Simulation summary

SevenNet-0 (machine-learned potential) gives LiSeO₂F (P2₁/m, no. 11) (remark: doubtful: it relaxed to a cell whose proportions differ from the given one's by over 8%) a lowest zone-center optical phonon frequency (negative if imaginary) of 59.39 1/cm.
vdW-DF2 predicts that AlPdTcTi (F4̄3m, no. 216) has a lowest zone-center optical phonon frequency (negative if imaginary) of 190.3 1/cm.
PET-OMat-S (machine-learned potential) gives TlNiS (C2/m, no. 12) a lowest zone-center optical phonon frequency (negative if imaginary) of 37.60 1/cm.
MACE-MPA-0 (machine-learned potential) gives Cu₄WTi₅ (P4/mmm, no. 123) a lowest zone-center optical phonon frequency (negative if imaginary) of 60.97 1/cm.
GGA-PBEsol predicts that HgNa₄P₂ (R3̄m, no. 166) has a lowest zone-center optical phonon frequency (negative if imaginary) of 43.76 1/cm.
PET-OMAD-S (machine-learned potential) predicts that In4Bi3PS4 (Cm) has a lowest zone-center optical phonon frequency (negative if imaginary) of 37.33 1/cm.
MACE-MPA-0 (machine-learned potential) predicts that Ru₃Nb₂Y (P4/mmm, no. 123) has a lowest zone-center optical phonon frequency (negative if imaginary) of 68.06 1/cm.
PET-OMat-S (machine-learned potential) predicts that AsSbSTe2 (Cm) (remark: doubtful: it relaxed to a cell whose proportions differ from the given one's by over 8%) has a lowest zone-center optical phonon frequency (negative if imaginary) of 27.29 1/cm.